Computed values

- amorphous Al2O3 on amorphous InGa3Zn2O8, W on Ga's site with added H (charge +4; 2.8 Å into the amorphous InGa3Zn2O8 from the interface; nearest its centre are H at 1.7 Å, W at 1.7 Å and O at 1.9 Å) in a stack: PBEsol on HSE06 geometries (remark: atoms' shifts narrowly missed their lab check; one small model of the interface; includes a wider rearrangement of the stack; a lower structure may be missing) initial-state Ga 2p binding-energy shift caused by the defect (one atom 2.9 Å from the defect's centre) 0.43 eV, initial-state In 3d binding-energy shift caused by the defect (one atom 3.1 Å from the defect's centre) 0.77 eV, initial-state Ga 2p binding-energy shift caused by the defect (one atom 3.2 Å from the defect's centre) 0.69 eV, initial-state O 1s binding-energy shift caused by the defect (one atom 3.4 Å from the defect's centre) 0.59 eV, initial-state O 1s binding-energy shift caused by the defect (one atom 3.6 Å from the defect's centre) 1.54 eV, initial-state Zn 2p binding-energy shift caused by the defect (mean over 2 atoms 3.9 Å from the defect's centre) 0.45 eV
- β-phase Ga₂O₃(2̄01) with an amorphous Al₂O₃ overlayer, O vacancy with added F (charge +1; 1.1 Å into the β-Ga2O3 from the interface; nearest its centre are F at 0.0 Å, Ga at 1.9 Å and Ga at 1.9 Å) in a stack: PBEsol on HSE06 geometries (remark: atoms' shifts narrowly missed their lab check; one small model of the interface; the glass has partly ordered) initial-state Ga 2p binding-energy shift caused by the defect (mean over 2 atoms 1.9 Å from the defect's centre) 0.92 eV, initial-state Ga 2p binding-energy shift caused by the defect (one atom 2.2 Å from the defect's centre) 0.69 eV, initial-state O 1s binding-energy shift caused by the defect (one atom 2.8 Å from the defect's centre, the lower in value of 2 sorts there) 0.34 eV, initial-state O 1s binding-energy shift caused by the defect (mean over 3 atoms 2.8 Å from the defect's centre, the higher in value of 2 sorts there) 0.48 eV, initial-state O 1s binding-energy shift caused by the defect (one atom 2.9 Å from the defect's centre, the lower in value of 2 sorts there) 0.32 eV, initial-state O 1s binding-energy shift caused by the defect (mean over 3 atoms 2.9 Å from the defect's centre, the higher in value of 2 sorts there) 0.51 eV